Computed values

crystal & space group & functional & result \\
\hline
Sr8Mn2FeN8 & C2/m & r2SCAN & magnetic moment per atom 0.00 μB/atom \\
La2YAg6 & P6/mmm & r2SCAN & mean net atomic charge of La from Bader analysis 1.43 e; mean net atomic charge of Y from Bader analysis 1.69 e; mean net atomic charge of Ag from Bader analysis -0.76 e \\
Ra$_{2}$Os$_{7}$O$_{18}$ & P-1, triclinic & r2SCAN & EFG tensor eigenvalue V$_{zz}$ for Ra -13.4 ×10²¹ V/m²; EFG asymmetry parameter η at the Ra site 0.18 \\
NbCrMnAl & F-43m & r2SCAN & shear modulus 108 GPa; elastic modulus 269 GPa; Poisson's ratio (μ) 0.24; theoretical density 6.77 g/cm3; bulk modulus of elasticity 175 GPa; universal anisotropy index A^U 0.09 \\
FrNiAlF$_{6}$ & Imma, orthorhombic & r2SCAN+U shifted to the HSE06 gap & direct optical absorption onset E$_{onset}$ at 1 μm⁻¹ 6.78 eV; computed absorption threshold measured from the band-gap energy 0.41 eV; direct optical absorption onset E$_{onset}$ at 10 μm⁻¹ 7.61 eV; direct contribution to the absorption coefficient at 589 nm 0.00 per μm; ideal solar cell efficiency for a 0.5 μm thick absorber with direct absorption only 0.0 % \\
Li$_{4}$CrW$_{3}$O$_{12}$ & P1, triclinic & r2SCAN+U & spacing between the uppermost valence band and the next one of like spin 0.98 eV \\
TiTaNiAu & P4mm, tetragonal & r2SCAN & Im ε$_{inter}$ at ħω = 0.5 eV 8.1; Im ε$_{inter}$ at ħω = 0.75 eV 17; Im ε$_{inter}$ at ħω = 1 eV 39; Im ε$_{inter}$ at ħω = 1.25 eV 28; Im ε$_{inter}$ at ħω = 1.5 eV 20; Im ε$_{inter}$ at ħω = 2 eV 28 \\
CsCaMn2Br8 & P-3 & r2SCAN+U+rVV10 & (ρλ)_max (worst transport axis) 94.9 ×10⁻¹⁶ Ω m²; degree of transport spin polarisation 100 % \\